DFT results

crystal; case; theory; remark; ionisation energy [eV]
BiInSe3; sheet, +1.6% biaxial strain in its plane; HSE06@PBE; doubtful; 6.55
In6 S1 Se5; nanosheet, +1% uniaxial strain along a shortest lattice vector; PBE+D3(BJ); doubtful; 5.78
molybdenum diselenide; nanosheet, -0.5% uniaxial strain along a shortest lattice vector; PBE; -; 5.32
Mo1 S3 Se1 W1; nanosheet; r2SCAN; doubtful; 6.09
Ga2TeSe; sheet; PBEsol; doubtful; 5.44
I1 Mg1 P1 Zn1; nanosheet; PW91; doubtful; 3.18
Pb4 S1 Se1 Te2; nanosheet; HSE06; doubtful; 4.77
Bi3SbTe6; sheet; revPBE+D3(BJ); -; 5.07
Hf1 S2 Se2 Ti1; nanosheet; PBE; -; 5.50
GeSe; sheet, +2% biaxial strain in its plane; PBEsol; -; 4.60
SrBiTe2F; sheet; LAK; -; 5.43
HfZrSe4; sheet; HSE06; doubtful: the step to a band edge, which was taken from another method's bands, may not hold here; 5.97
Bi2 Ge1 Te4; nanosheet, +1.5% biaxial strain in its plane; PBE; doubtful; 5.35
Ge1 Sc2 Se2 Te2; nanosheet; LDA; doubtful; 5.29
Sb2 Se1 Te2; nanosheet, -0.5% biaxial strain in its plane; HSE06@PBE; doubtful: the step to a band edge, which was taken from another method's bands, may not hold here; 5.72
SnAsSe3; sheet, +4.8% uniaxial strain in its plane, at right angles to a shortest lattice vector, other dimensions held; r2SCAN; -; 5.49